According to DD-PBE0 on HSE06 geometries, a defect pair of Si incorporated on the Zr sublattice and interstitial O in monoclinic zirconia (charge +1, spin 1/2, about C1 symmetry, nucleus: O with 3 Zr at 2.05 to 2.12 Å, 2.54 Å from the atom with the most spin) has a ¹⁷O A_iso of -1.87 MHz, a ¹⁷O dipolar hyperfine coupling T (A∥ = a_iso + 2T) of -3.29 MHz, a ¹⁷O nuclear quadrupole coupling e²Qq/h of 2.31 MHz and a net spin within the atom's Voronoi cell of 0.017 electrons. According to PBEsol on rescaled r2SCAN geometries, cleavage on the (100) plane of AlSb (F-43m) (cut between atomic planes 1.54 Å apart, with Al outermost on one side and Sb on the other) (remark: not checked against measurements) has a maximum traction under rigid separation (estimated at the r2SCAN peak-traction opening) of 19.0 GPa.